Simulation summary

tetragonal Pd<sub>2</sub>La<sub>2</sub>Sb (P4/mbm, no. 127)
functional: r2SCAN
Sb 5s electron count per atom (filled states): 1.6
normalized first moment of the occupied Sb 5s projected density of states about E<sub>F</sub>: -9.48 eV
Sb 5p electron count per atom (filled states): 3.6
normalized first moment of the occupied Sb 5p projected density of states about E<sub>F</sub>: -2.67 eV

cubic ZnCuPtMg (F-43m, no. 216)
functional: r2SCAN
optical reflectivity R at 450 nm: 42 %
optical reflectivity R at 550 nm: 71 %
optical reflectivity R at 633 nm: 87 %
optical reflectivity R at 650 nm: 88 %

orthorhombic NiGdSi<sub>2</sub> (Cmcm, no. 63)
functional: r2SCAN
lightness (L*): 75
CIELAB a* (+ red, − green): 1
color parameter b*: 3
C*: 3

tetragonal RhFeZr<sub>4</sub> (I422, no. 97)
functional: r2SCAN
Bader partial charge averaged over Zr sites: 0.83 e
Bader partial charge averaged over Fe sites: -1.26 e
Bader partial charge averaged over Rh sites: -2.05 e